C2H2 adsorbed on Si-terminated hexagonal MoSi2(10-11)
functional: RPBE//rev-vdW-DF2
remark: the same calculation in rev-vdW-DF2 missed its lab check on binding energies
harmonic Gibbs free energy of adsorption at 10 Pa and 200 °C: -0.75 eV
harmonic Gibbs free energy of adsorption at 10 Pa and 300 °C: -0.48 eV
harmonic Gibbs free energy of adsorption at 10 Pa and 400 °C: -0.22 eV

HfBr4 adsorbed on amorphous Al2O3 with 7.2 OH per nm², coverage 0.90 per nm², intact
functional: r2SCAN+rVV10
remark: one small patch, and a learned potential made the glass; the surface is metastable, as it has a lower form; a bond of the surface opens
deformation energy of the surface: 1.63 eV
adsorbate strain energy (distortion/interaction analysis): 2.69 eV
interaction term of the adsorption energy, with adsorbate and surface in their deformed geometries: -6.82 eV
nonlocal vdW term of the adsorption energy: -0.65 eV
change in zero-point vibrational energy on adsorption: 0.02 eV
harmonic wavenumber of the highest-frequency adsorbate mode: 292 cm^-1

an adlayer of SiH3 on Ni/Si-terminated NiSi(010) (axes b < a < c), 1.16 nm² cell
functional: rev-vdW-DF2
remark: not checked against measurements; the surface itself rearranges; at best metastable in rev-vdW-DF2
average formation energy per adsorbate at a coverage of 8.7 nm⁻², relative to gas-phase SiH4 and H2: -0.35 eV

one CH4 molecule on free-standing graphene with a six-atom hole (one ring) whose 6 rim atoms are replaced by N
functional: RPBE-D3(0) on r2SCAN+rVV10 geometries
remark: r2SCAN+rVV10 missed its lab check on the few such cases measured; the molecule can also react with the sheet; partly strain, at r2SCAN+rVV10's lattice constant
permeation transition-state energy relative to the gas phase: 1.41 eV
permeation barrier from the physisorbed state: 1.58 eV

AlH3* → AlH2* + H* on Ru(0001)
functional: RPBE//rev-vdW-DF2
remark: this method puts whole depositions too far uphill
reaction energy with each species adsorbed separately: 0.00 eV

free-standing TiO2 in the rutile structure (P42/mnm, (101) slab, thickness = 6 cation layers), biaxially strained by +2%, no adsorbates
functional: PBEsol on r2SCAN+rVV10 geometries
remark: not checked against measurements; these methods wrongly put other TiO2 phases below rutile
energy relative to the bulk rutile (P42/mnm) phase without strain: 316.8 meV per cation
energy of the equally strained crystal that it was cut from relative to the bulk rutile (P42/mnm) phase without strain: 25.6 meV per cation

an isolated pair of neutral Be and Al atoms, lowest electronic state found, relative to the separate atoms
functional: scalar-relativistic ωB97M-V
remark: not checked against measurements
interatomic potential at 2 Å: 0.159 eV
interatomic potential at 2.2 Å: -0.326 eV

fcc rhodium (111) junction containing 3.6 sulfur atoms per square nanometre at the interface, stack order bottom → top, close-packed atomic rows parallel, both electrodes aligned
functional: r2SCAN
remark: an idealized interface
mean Bader partial charge of S in the interlayer: -0.34 e
d_min(S-Rh): 2.28 angstrom